Simulation summary

formula & space group & theory & result \\
\hline
FeGa₂Se₄ & I4̄, no. 82 & r²SCAN & electron mass (in the ab plane) 4.0 m_e; electron mass (along c) 1.7 m_e \\
Mg₅ZnCl₁₂ & C2/m, no. 12 & r2SCAN+rVV10 & electron mass (along b) 0.93 m_e; electron mass (along a) 0.93 m_e; electron mass (normal to the ab plane) 1.9 m_e \\